{"compound": "amorphous InGaZnO4 of low density (4.75 g/cm³)", "system": "Zn atom (bonded to 4 O; 3.11 Å from the defect) at an O vacancy holding one H (charge -1; as H on metal; the missing O was bonded to 2 In and 1 Ga; nearest metals Ga at 1.9 Å, In at 2.0 Å, In at 3.1 Å, Zn at 3.1 Å and In at 3.8 Å)", "method": "r2SCAN", "remark": "not checked against measurements; a learned potential made the glass; it may ionize in a larger cell; metals trap two of the electrons, and in HSE06 such forms are almost never as stable as charge +1; without the cell's charged background, about 0.2 eV higher per unit of positive charge; with the core hole its sign may differ", "Zn 1s XPS binding energy shift (initial-state approximation) referenced to the mean of all Zn sites in the defect-free film [eV]": -0.41, "initial-state ΔBE(Zn 1s) vs. the same atom without the defect [eV]": -0.25}